Calculated properties

* CeVO4F (Pnma), temperature: 300: Boltzmann equation in r2SCAN+U average κ_lat (r2SCAN+U, 300 K) 1.67 W/m-K, smallest principal value of the lattice thermal conductivity tensor at room temperature from the Boltzmann transport equation with r²SCAN+U 1.38 W/m-K, lattice thermal conductivity anisotropy κ_max/κ_min at room temperature (r2SCAN+U, BTE) 1.33, r2SCAN+U BTE mode-averaged phonon linewidth normalized by frequency at room temperature 5.66 %, coherence fraction κC/κL at room temperature (r2SCAN+U, BTE) 31.31 %
* LaMoO3 (Pnma), temperature: 300: Boltzmann equation in r2SCAN+U (remark: without scattering by spins) average κ_lat (r2SCAN+U, 300 K) 5.24 W/m-K, smallest principal value of the lattice thermal conductivity tensor at room temperature from the Boltzmann transport equation with r²SCAN+U 5.00 W/m-K, lattice thermal conductivity anisotropy κ_max/κ_min at room temperature (r2SCAN+U, BTE) 1.08
* MgNi4O8 (Imm2), temperature: 300: Boltzmann equation in r2SCAN+U (remark: without scattering by spins) average κ_lat (r2SCAN+U, 300 K) 18.07 W/m-K, smallest principal value of the lattice thermal conductivity tensor at room temperature from the Boltzmann transport equation with r²SCAN+U 16.34 W/m-K, lattice thermal conductivity anisotropy κ_max/κ_min at room temperature (r2SCAN+U, BTE) 1.26
* double perovskite Ba2NiMoO6, temperature: 300: Boltzmann equation in r2SCAN+U (remark: without scattering by spins) average κ_lat (r2SCAN+U, 300 K) 6.59 W/m-K, smallest principal value of the lattice thermal conductivity tensor at room temperature from the Boltzmann transport equation with r²SCAN+U 6.59 W/m-K, lattice thermal conductivity anisotropy κ_max/κ_min at room temperature (r2SCAN+U, BTE) 1.00
* MnFeSiO4 (Pnma), temperature: 300: Boltzmann equation in r2SCAN+U (remark: without scattering by spins) average κ_lat (r2SCAN+U, 300 K) 3.61 W/m-K, smallest principal value of the lattice thermal conductivity tensor at room temperature from the Boltzmann transport equation with r²SCAN+U 2.22 W/m-K, lattice thermal conductivity anisotropy κ_max/κ_min at room temperature (r2SCAN+U, BTE) 2.00